IGZO (InGaZnO₄) [P2/m], Cr_Ga, Ga and Zn arranged in rows, +1 charge state, total spin 1, symmetry close to Cs by PBEsol on HSE06 geometries -> summed spin population Σρ(Cr) 1.82 electrons, summed spin population Σρ(Ga) 0.01 electrons, summed spin population Σρ(In) 0.01 electrons, summed spin population Σρ(O) 0.15 electrons, summed spin population Σρ(Zn) 0.01 electrons
c-silicon, Crᵢ–Ge_Si pair, +1 charge state, S = 5/2, near-C2v symmetry by PBEsol on HSE06 geometries -> summed spin population Σρ(Cr) 3.32 electrons, summed spin population Σρ(Ge) 0.06 electrons, summed spin population Σρ(Si) 1.62 electrons
baddeleyite-type hafnium oxide, Cr_Hf, spin-1/2 center with charge +1 and roughly C1 symmetry by HSE06 -> summed spin population Σρ(Cr) 1.21 electrons, summed spin population Σρ(Hf) 0.02 electrons, summed spin population Σρ(O) -0.23 electrons
α-quartz SiO2 [P3221], Cr on Si's site, charge -1, spin 3/2, about C2 symmetry by PBEsol on HSE06 geometries -> summed spin population Σρ(Cr) 2.67 electrons, summed spin population Σρ(O) 0.28 electrons, summed spin population Σρ(Si) 0.05 electrons
cubic indium oxide, Cr_In, spin-1 defect with charge +1, at the indium site surrounded by 6 oxygen atoms at an average of 2.19 Å, symmetry close to C2 by DD-PBE0 on HSE06 geometries -> summed spin population Σρ(Cr) 2.06 electrons, summed spin population Σρ(In) 0.03 electrons, summed spin population Σρ(O) -0.09 electrons
wurtzite zinc oxide [P6₃mc], Cr_Zn, net charge +2, S = 1 spin state, roughly trigonal (C_3v) by r2SCAN on HSE06 geometries -> summed spin population Σρ(Cr) 1.85 electrons, summed spin population Σρ(O) 0.11 electrons, summed spin population Σρ(Zn) 0.04 electrons